First-principles data

formula & symmetry & system & method & remark & result \\
\hline
amorphous In-Ga oxide (In:Ga = 3:1) & - & O atom (bonded to 3 In and 1 Ga; 2.36 Å from the defect) at interstitial H (charge -1; as H on metal; nearest metals In at 1.8 Å, In at 1.9 Å, Ga at 2.8 Å, In at 3.1 Å and In at 3.4 Å) & r2SCAN meta-GGA & not checked against measurements; a learned potential made the glass; usually not the lowest form at this charge; without the cell's charged background, about 0.2 eV higher per unit of positive charge; with the core hole its sign may differ & initial-state O 1s binding-energy shift (relative to its element's mean in the defect-free film) 0.34 eV; initial-state O 1s binding-energy shift (relative to the same atom without the defect) -0.23 eV \\
amorphous 10:1:1 indium-gallium-zinc oxide & - & O atom (bonded to 1 In, 1 Ga and 1 Zn; 3.82 Å from the defect) at an O vacancy with one H 2.3 Å away (charge -1; as H on metal; the missing O was bonded to 3 In; the metals nearest to the vacant site are In at 1.5 Å, In at 1.9 Å, In at 2.3 Å, In at 3.1 Å and In at 3.5 Å) & LAK on r²SCAN geometries & such values missed their lab check; a learned potential made the glass; it may ionize in a larger cell; metals trap two of the electrons, and in HSE06 such forms are almost never as stable as charge +1 & quadrupole coupling C_Q of ¹⁷O 4.72 MHz \\
YAl₃N₄ & No. 8 & rhodium on the yttrium site, an ordered alloy & HSE06 hybrid DFT & - & highest stable charge 2 e; lowest stable charge -2 e \\
reaction of the OH⁻ anion with Si(OSiH₃)F₂–OSiH₃ (model compound for SiO₂) that cleaves the Si–O linkage in water & - & 6 further explicit waters, etchant at 1 mol/L, associative path & r²SCAN-D4/SMD//B3LYP-D4 & this method missed its lab check; the change with temperature is unreliable & log10 of the Eyring rate per bond in s⁻¹ (80 °C, 1 mol/L of etchant) 4.1 \\
SiO2 on the polar faces of GaN & - & N atom (bonded to 1 Si at 1.77 Å and 3 Ga at 1.98 to 2.04 Å; bonded to the added Si; 1.4 Å into the GaN from the interface at the Ga face (0001) of GaN) at a Ga dangling bond (backed by three N) with Si in place of the Ga (charge +1; spin moment 1 μB; 0.8 Å into the GaN from the interface at the Ga face (0001) of GaN) in a stack & PBEsol ΔSCF on HSE06 geometries & atoms' shifts narrowly missed their lab check; one small model of the interface; the mean of any spin-split line & core-level N 1s binding-energy shift (relative to the same atom without the defect) 0.96 eV \\
wurtzite AlN & P63mc & Ga on Al's site next to a vacancy of Al, charge -2, spin 1/2, about Cs symmetry, nucleus: Al with 4 N at 1.86 to 1.90 Å, 1.86 Å from the atom with the most spin, mean of 2 alike & HSE06 hybrid DFT & the isotropic part lacks core polarization & principal ²⁷Al hyperfine value (smallest in size) -26.5 MHz; principal ²⁷Al hyperfine value (middle in size) -30.0 MHz; principal ²⁷Al hyperfine value (largest in size) -30.7 MHz \\
Cl-for-O substitution in amorphous Ga-Zn oxide with 1 Ga to every 2 Zn & - & - & r2SCAN meta-GGA & a learned potential made the glass; not checked against measurements; a lower hop is often missed; one hop doesn't show how mobile it is & standard deviation over sites of the lowest single-hop barrier (charge +1, Cl moves to another place) 0.46 eV \\
surface reaction TaCl₅_ad → TaCl₄_ad + Cl_ad on Al-terminated Al₃Ta(110) in the presence of 4.3 coadsorbed I per nm² & - & 1.4 nm² cell & harmonic transition-state theory on rev-vdW-DF2 & this method missed its lab check on clean surfaces' barriers & log10 of the forward rate constant in s⁻¹ (200 °C) 6.8; log10 of the forward rate constant in s⁻¹ (300 °C) 7.8; log10 of the forward rate constant in s⁻¹ (400 °C) 8.6 \\